Calculated properties

Ni4SiGeO8 in F-43m; rigid-ion Morse (force field); Hill shear modulus: 97.89 GPa; polycrystalline Young's modulus (Hill): 250.9 GPa; highest Gamma-point phonon wavenumber of the calculated cell: 910.4 cm⁻¹; mixing enthalpy with respect to Fd-3m Ni2GeO4 and Fd-3m Ni2SiO4: 5.276 meV atom⁻¹; Poisson's ratio from the Hill-averaged bulk and shear moduli: 0.282; isotropic aggregate V_P: 7.583 km/s
Cd6SeSTe4 in Cm; Stillinger-Weber (force field); Hill shear modulus: 23.53 GPa; polycrystalline Young's modulus (Hill): 60.47 GPa; highest Gamma-point phonon wavenumber of the calculated cell: 339.7 cm⁻¹; mixing enthalpy with respect to Cm Cd3STe2 and Cm Cd3SeTe2: 0.326 meV atom⁻¹; Poisson's ratio from the Hill-averaged bulk and shear moduli: 0.285; isotropic aggregate V_P: 3.691 km/s